First-principles data

Calculations on Ag10 Mg6 Zn1 (space group P-31m) with r2SCAN yield an imaginary dielectric function ε_2 (interband only) at 0.5 eV of 114, an imaginary dielectric function ε_2 (interband only) at 0.75 eV of 40, an imaginary dielectric function ε_2 (interband only) at 1 eV of 19, an imaginary dielectric function ε_2 (interband only) at 1.25 eV of 11, an imaginary dielectric function ε_2 (interband only) at 1.5 eV of 7.6 and an imaginary dielectric function ε_2 (interband only) at 2 eV of 8.8.
With r2SCAN, we obtain for Ag1 In1 Li2 (space group F-43m) a mean atoms-in-molecules (AIM) charge on Li of 0.85 e, a mean atoms-in-molecules (AIM) charge on Ag of -1.10 e and a mean atoms-in-molecules (AIM) charge on In of -0.61 e.
With r²SCAN+rVV10, we obtain for Ra2 S2 Sn1 Te2 (space group P21/m) a calculated minimum direct band gap with spin-orbit coupling of 1.31 eV.
Calculations on Ag2 Au4 La3 (space group C2/m) with r2SCAN yield a hyperbolic bandwidth of 0.00 eV and a mean imaginary part of the interband dielectric function from 800 to 2500 nm of 37.
With r2SCAN, we obtain for Cu1 Pd7 (space group Fm-3m) a ħω_p of 6.33 eV, an rms band velocity at the Fermi level of 4.33 ×10⁵ m/s, a ρ·λ of 6.57 ×10⁻¹⁶ Ω m² and a transport spin polarisation of -5 %.
With r2SCAN, we obtain for Ni5 S1 Sn1 (space group P4/mmm) a product of resistivity and electron mean free path along the least favourable axis of 14.8 ×10⁻¹⁶ Ω m² and a transport spin polarisation of 18 %.
Calculations on Cu1 Ir1 Zn1 (space group P3m1) with r2SCAN yield an unscreened free-carrier plasma energy ħω_p of 6.39 eV, an unscreened plasma energy (minimum over polarisation directions) of 5.68 eV, a lowest plasmon energy of 13.01 eV, a −ε_1/ε_2 at 633 nm of 0.15, a solar absorptivity of the opaque material of 35 % and a luminous transmittance T_lum for a 10 nm thin film of 16 %.
Calculations on Ag1 Ir1 S2 (space group P21/m) with r²SCAN + spin-orbit coupling yield a r2SCAN+SOC band gap of 1.07 eV.